First-principles data

formula & symmetry & system & method & remark & result \\
\hline
monoclinic Zn$_2$GeTe$_4$ & C2 & - & r²SCAN & - & average volume per atom 30.3 A^3/atom \\
tetragonal La$_2$PdCu$_3$Zn$_4$ & P$\bar{4}$m2 & - & GGA-PBEsol & - & DOS within ~0.4 eV of E$_F$ 0.662 states/eV per atom \\
orthorhombic Ti$_8$In$_{19}$Hg & Cmmm & - & DFT-LDA & doubtful: the average over energy may be far from the value at the Fermi level itself, and can even change the other way & DOS within ~0.4 eV of E$_F$ 0.715 states/eV per atom \\
rhombohedral WSTe & R3m & - & PBEsol+D3(BJ)+SOC & - & average volume per atom 19.5 A^3/atom \\
monoclinic Pb$_3$CdSSe$_3$ (010) surface & Cm & 6.3 Å film & HISS & doubtful: it includes the strain energy of another functional's geometry & surface formation energy 0.41 J m-2 \\
InSn$_5$ & - & (010) slab, about 14 Å thick ({110} on the underlying tetragonal axes), with Pb for the outermost Sn & MVS & - & DOS within ~0.2 eV of E$_F$ 0.448 states/eV per atom \\
tetragonal Sr$_2$MgZn (110) surface & P4/mmm & 11.0 Å film & rev-vdW-DF2 & - & electron work function 2.69 eV \\
tetragonal YNi$_3$Si$_3$ & I4/mmm & - & GGA-PBEsol & - & DOS within ~0.4 eV of E$_F$ 0.373 states/eV per atom \\
NbGe & P213 & - & GGA-PBEsol & - & average volume per atom 16.6 A^3/atom \\
Ga2Al2N3P & Cmm2 & neutral P-on-N antisite (site 2 of 2), 32-atom cell, from the pure elements & PET-OMat-S+D3(BJ) (machine-learned potential) & - & energy of formation 1.35 eV \\
orthorhombic zirconium pentatelluride & Cmcm & Zr-site Bi (Bi$_{Zr}$), 1 in 6 & HSE06+D3(BJ) & - & calculated energy gap between occupied and unoccupied states 0.000 eV \\
orthorhombic AgNi$_2$GaF$_8$ & Cmmm & neutral Ga-on-Ni antisite (Ga$_{Ni}$), 24-atom cell & HSE & doubtful & calculated widest band gap in the vicinity of the Fermi level 0.770 eV \\